First-principles data

- Sc2GeS4 (space group R-3m, No. 166): r²SCAN+D3(BJ) (remark: without LO-TO splitting) highest zone-center phonon 378 cm-1
- Sn2PtS4Se2 (space group C2/m, No. 12), +1% (100) biaxial strain: rVV10 lowest optical phonon at the zone centre (negative if imaginary) 51.25 cm⁻¹